Simulation summary

r2SCAN+rVV10 predicts that hexagonal wurtzite Al0.67Sc0.33N with a cation-site Si fraction of 4.17% and an anion-site C fraction of 4.17% (cell relaxed to zero stress, single Al30Sc16Si2C2N46 SQS, all units switched together via the layered hexagonal phase) (remark: not checked against measurements) has a ferroelectric switching barrier of 112.6 meV per formula unit, an energy difference between the reversed and initial states at fixed dopant positions of 17.2 meV per formula unit and a Psp (half the switching charge along c) of 108.9 μC/cm².
DFT-PBEsol predicts that GaN (wurtzite), Lu content 33.3% of cation sites ((0001) film, +2% biaxial strain, one Ga32Lu16N48 SQS, lowest-barrier unconstrained switching path found, 48 f.u.) (remark: not checked against measurements) has a ferroelectric switching barrier of 63.0 meV per formula unit.